Calculated properties

Within r2SCAN+D3(BJ)-ATM, HfTaS3Se (space group P3m1) is found to have a D(E) averaged from about 0.2 eV below to about 0.2 eV above E_F of 0.364 states/eV per atom.